{"compound": "S-for-N substitution at an N dangling-bond site back-bonded to two Si, near the Si3N4/Si(001) interface", "system": "within non-crystalline Si3N4, 4.1 Å from interface no. 2", "method": "HISS", "remark": "one site in one model; not checked against measurements", "passivation reaction energy (negative if exothermic) exchanging atoms with orthorhombic S8 and N2 molecules (Fermi level at mid-gap of Si) [eV]": 0.29}